Simulation summary

Task: estimate the ωB97M-V//ωB97X-D3(BJ) result for the reactant-complex minimum on the gas-phase potential energy surface for the oxidative addition NiCl2 + SiHCl3 → NiH(SiCl3)Cl2 (S = 1) (remark: not checked against measurements).
Answer: enthalpy change from the free reactants at 298 K -32.8 kJ/mol

Q: What does PW6B95-D3(BJ)//ωB97X-D3(BJ) give for the reactant complex of the gas-phase ligand exchange WO2(CH3)Cl + Al(CH3)3 → WO2(CH3)2 + Al(CH3)2Cl (singlet) (remark: not checked against measurements)?
A: The enthalpy change from the free reactants at 298 K is -77.0 kJ/mol.

Task: estimate the r2SCAN-D4//ωB97X-D3(BJ) result for the reactant complex of the gas-phase oxidative addition RuCl2(CO)2 + CH3CH2I → Ru(C2H5)Cl2I(CO)2 (singlet) (remark: not checked against measurements).
Answer: enthalpy change from the free reactants at 298 K -84.4 kJ/mol

Q: What does ωB97M-V//ωB97X-D3(BJ) give for the product complex of the gas-phase abstraction Pt(acac)2 + O → Pt(CH3C(O)CHC(CH2)O)(acac) + OH (triplet; acac: acetylacetonate) (remark: not checked against measurements)?
A: The enthalpy change from the free reactants at 298 K is -120.4 kJ/mol.

Q: What does PW6B95-D3(BJ)//ωB97X-D3(BJ) give for the pre-reaction complex of the gas-phase protolysis MoClF3 + HF → MoF4 + HCl (S = 1) (remark: not checked against measurements)?
A: The enthalpy change from the free reactants at 298 K is -31.8 kJ/mol.

Q: What does ωB97M-V//ωB97X-D3(BJ) give for the reactant-complex minimum on the gas-phase potential energy surface for the oxidative addition RhCl(CO) + H2S → RhH(SH)Cl(CO) (S = 1) (remark: not checked against measurements)?
A: The enthalpy change from the free reactants at 298 K is -60.4 kJ/mol.

Q: What does PW6B95-D3(BJ)//ωB97X-D3(BJ) give for an intermediate of the gas-phase protolysis Mo(NH2)3Cl2 + NH3 → Mo(NH2)4Cl + HCl (doublet, whose only reacting bonds are the old H-N and the new Mo-N, off the path) (remark: not checked against measurements)?
A: The enthalpy change from the free reactants at 298 K is 15.0 kJ/mol.

Q: What does ωB97M-V//ωB97X-D3(BJ) give for the reactant complex of the gas-phase abstraction Cu(iPr-amd) + NH2 → Cu(CH3CH(CH2)NC(CH3)NCH(CH3)CH3) + NH3 (doublet; iPr-amd: N,N'-diisopropylacetamidinate) (remark: not checked against measurements)?
A: The enthalpy change from the free reactants at 298 K is -230.9 kJ/mol.

Q: What does PW6B95-D3(BJ)//ωB97X-D3(BJ) give for the reactant complex of the gas-phase ligand exchange Ti(CH3)Cl3 + Al(N(CH3)2)3 → Ti(N(CH3)2)Cl3 + Al(N(CH3)2)2(CH3) (S = 0) (remark: not checked against measurements)?
A: The enthalpy change from the free reactants at 298 K is -127.3 kJ/mol.

Q: What does PW6B95-D3(BJ)//ωB97X-D3(BJ) give for an intermediate in the gas-phase ligand-exchange reaction WOCl4 + In(CH3)3 → WO(CH3)Cl3 + In(CH3)2Cl (singlet, with both the reactant and the product bonds) (remark: not checked against measurements)?
A: The enthalpy change from the free reactants at 298 K is -21.2 kJ/mol.

Q: What does r2SCAN-D4//ωB97X-D3(BJ) give for the product complex of the gas-phase ligand exchange Cu(P(CH3)3)(acac) + SiH2Cl2 → Cu(P(CH3)3)Cl + SiH2ClOC(CH3)(CHC(CH3)(O)) (singlet; acac: acetylacetonate) (remark: not checked against measurements)?
A: The enthalpy change from the free reactants at 298 K is -77.8 kJ/mol.

Task: estimate the PBE0-D3(BJ)//ωB97X-D3(BJ) result for the reactant complex of the gas-phase abstraction Co(tmeda)Cl2 + CH3 → Co(CH3N(CH2)CH2CH2N(CH3)CH3)Cl2 + CH4 (triplet; tmeda: tetramethylethylenediamine) (remark: not checked against measurements; spin-contaminated).
Answer: enthalpy change from the free reactants at 298 K -43.7 kJ/mol

Task: estimate the PBE0-D3(BJ)//ωB97X-D3(BJ) result for an intermediate of the gas-phase ligand exchange Ir(EtCp)(cod) + AlH3 → IrH(cod) + AlH2(EtCp) (singlet, with both the old and the new bonds; cod: 1,5-cyclooctadiene) (remark: not checked against measurements).
Answer: enthalpy change from the free reactants at 298 K -80.7 kJ/mol

Task: estimate the PW6B95-D3(BJ)//ωB97X-D3(BJ) result for the product complex of the gas-phase ligand exchange Co(tmeda)Cl2 + Al(CH3)3 → Co(tmeda)(CH3)Cl + Al(CH3)2Cl (quartet; tmeda: tetramethylethylenediamine) (remark: not checked against measurements).
Answer: enthalpy change from the free reactants at 298 K -84.7 kJ/mol

Task: estimate the ωB97M-V//ωB97X-D3(BJ) result for the reactant complex of the gas-phase abstraction Ru(PhEt)(chd) + F → Ru(cyclo[CH2CHCHCHCHCH])(PhEt) + HF (doublet; PhEt: ethylbenzene, chd: 1,3-cyclohexadiene) (remark: not checked against measurements).
Answer: enthalpy change from the free reactants at 298 K -242.0 kJ/mol

Q: What does PW6B95-D3(BJ)//ωB97X-D3(BJ) give for the reactant complex of the gas-phase ligand exchange Ni(C2H5)Cl + Zn(C2H5)2 → Ni(C2H5)2 + Zn(C2H5)Cl (singlet) (remark: not checked against measurements)?
A: The enthalpy change from the free reactants at 298 K is -63.2 kJ/mol.

Q: What does PBE0-D3(BJ)//ωB97X-D3(BJ) give for the product complex of the vapor-phase ligand redistribution Pt(CH2CHCH2)2 + Si2H6 → PtH(CH2CHCH2) + CH2CHCH2SiH2SiH3 (S = 0) (remark: not checked against measurements)?
A: The enthalpy change from the free reactants at 298 K is -96.5 kJ/mol.

Task: estimate the r2SCAN-D4//ωB97X-D3(BJ) result for an intermediate of the gas-phase ligand exchange VCl4 + Al(N(CH3)2)3 → V(N(CH3)2)Cl3 + Al(N(CH3)2)2Cl (doublet, with both the old and the new bonds, off the path) (remark: not checked against measurements).
Answer: enthalpy change from the free reactants at 298 K -136.8 kJ/mol

Task: estimate the r2SCAN-D4//ωB97X-D3(BJ) result for the product complex for the gas-phase protonolysis reaction PtF5I + HI → PtF4I2 + HF (S = 1) (remark: not checked against measurements; strong spin-orbit coupling is left out).
Answer: enthalpy change from the free reactants at 298 K -177.7 kJ/mol

Task: estimate the r2SCAN-D4//ωB97X-D3(BJ) result for the entrance-channel complex of the gas-phase MoI4 + Si2H6 → Mo(SiH3)I3 + SiH3I silylation (S = 1) (remark: not checked against measurements).
Answer: enthalpy change from the free reactants at 298 K -3.9 kJ/mol

Q: What does ωB97M-V//ωB97X-D3(BJ) give for the reactant complex of the gas-phase oxidative addition Rh(EtCp) + CH3OH → RhH(CH3O)(EtCp) (S = 1) (remark: not checked against measurements)?
A: The enthalpy change from the free reactants at 298 K is -65.7 kJ/mol.

Q: What does PW6B95-D3(BJ)//ωB97X-D3(BJ) give for the product complex for the gas-phase protonolysis reaction IrF6 + PH3 → Ir(PH2)F5 + HF (quartet PES) (remark: not checked against measurements; strong spin-orbit coupling is left out)?
A: The enthalpy change from the free reactants at 298 K is -118.4 kJ/mol.

Task: estimate the PW6B95-D3(BJ)//ωB97X-D3(BJ) result for the pre-reaction complex of the gas-phase protolysis AlCl3 + HBr → AlBrCl2 + HCl (S = 0) (remark: not checked against measurements).
Answer: enthalpy change from the free reactants at 298 K -34.9 kJ/mol

Q: What does PBE0-D3(BJ)//ωB97X-D3(BJ) give for the precursor complex in the gas-phase ligand metathesis of RhHCl2 with SiH4 giving RhH2Cl and SiH3Cl (S = 1) (remark: not checked against measurements)?
A: The enthalpy change from the free reactants at 298 K is -37.3 kJ/mol.